Task: estimate the r2SCAN result for Ca2MgAu3Ga4 (P-4m2, tetragonal).
Answer: width of hyperbolic range 0.00 eV and mean interband ε2 from 800 to 2500 nm 28

Q: What does r2SCAN give for Mg2Cu2Zn (C2/c, monoclinic)?
A: The width of hyperbolic range is 0.00 eV and the mean interband ε2 from 800 to 2500 nm is 49.

Task: estimate the r2SCAN result for LaPd2Sn2 (P21/m, monoclinic).
Answer: width of hyperbolic range 0.00 eV and mean interband ε2 from 800 to 2500 nm 29

Task: estimate the r2SCAN result for SrYPd2Ga2 (P-3m1, trigonal).
Answer: width of hyperbolic range 0.10 eV and mean interband ε2 from 800 to 2500 nm 25

Q: What does r2SCAN+rVV10 give for La3SeS2 (Immm, orthorhombic)?
A: The width of hyperbolic range is 0.00 eV and the mean interband ε2 from 800 to 2500 nm is 4.8.

Q: What does r2SCAN give for Cu2AuSn (Ama2)?
A: The width of hyperbolic range is 0.00 eV and the mean interband ε2 from 800 to 2500 nm is 40.

Q: What does r2SCAN give for Y2MgPd4Ge3 (P-4m2, tetragonal)?
A: The width of hyperbolic range is 0.00 eV and the mean interband ε2 from 800 to 2500 nm is 38.

Task: estimate the r2SCAN result for Ca2Ag3In2 (C2/m, monoclinic).
Answer: width of hyperbolic range 0.00 eV and mean interband ε2 from 800 to 2500 nm 45